Calculated properties

Compound; Case; Theory; Remark; Result
amorphous InGaZnO4 (a-InGaZnO4); "Ga atom (bonded to 5 O; 2.50 Å from the defect) at an O vacancy holding two H (charge +2; as one H on metal and a hydroxyl; the missing O was bonded to 2 In and 1 Ga; nearest metals Ga at 1.8 Å, In at 2.1 Å, In at 3.0 Å, Ga at 3.7 Å and Ga at 3.7 Å)"; r²SCAN; "such values missed their lab check; a learned potential made the glass"; "quadrupole coupling C_Q of ⁷¹Ga -3.3 MHz; field-gradient asymmetry η 0.50"
amorphous Ga2O3 (a-Ga2O3); "Ga atom (bonded to 4 O; 2.48 Å from the defect) at interstitial H (charge +1; as a hydroxyl; nearest metals Ga at 2.5 Å, Ga at 2.6 Å, Ga at 2.9 Å, Ga at 3.0 Å and Ga at 3.3 Å)"; r²SCAN; "such values missed their lab check; a learned potential made the glass"; "quadrupole coupling C_Q of ⁷¹Ga 21.6 MHz; field-gradient asymmetry η 0.42"
amorphous In-Ga oxide (In:Ga = 1:1); "Ga atom (bonded to 4 O; 2.44 Å from the defect) at interstitial H (charge -1; as a hydroxyl; nearest metals Ga at 2.4 Å, Ga at 2.4 Å, Ga at 2.6 Å, In at 2.9 Å and In at 3.1 Å)"; HSE06 on r²SCAN geometries; "such values missed their lab check; a learned potential made the glass; it may ionize in a larger cell; metals trap two of the electrons, and in HSE06 such forms are almost never as stable as charge +1; includes a lasting rearrangement of the glass"; quadrupole coupling C_Q of ⁷¹Ga -27.1 MHz
amorphous indium gallium zinc oxide with an atomic ratio of In:Ga:Zn = 1:4:1; Ga atom (bonded to 4 O at 1.83 to 1.96 Å), no defects, quench #2; LAK on r²SCAN geometries; "such values missed their lab check; a learned potential made the glass"; quadrupole coupling C_Q of ⁷¹Ga 22.8 MHz